Simulation summary

bare, distorted (100) surface of cubic TaN, surface Ta atom (bonded to 5 N, and to F of the adsorbate; 0.5 Å below the adsorbate-free surface's top heavy atom) beside reacted CH3F (split into CH3 (on Ta) and F (on Ta)), adsorbate coverage of 0.65 per nm²
functional: r2SCAN ΔSCF on r2SCAN+rVV10 geometries
remark: its lab check passed, but had no case like this; the thin slab distorts; the surface is metastable, as it has a lower form; the slab is probably too thin, so it may be 0.4 eV off; other products may be lower
E$_{B}$(Ta 4f7/2) − E$_{B}$(substrate Ta 4f7/2): 0.42 eV
initial-state term of ΔE$_{B}$(Ta 4f7/2) relative to the substrate line: 0.28 eV
relaxation contribution to the Ta 4f7/2 chemical shift with respect to the substrate peak: 0.14 eV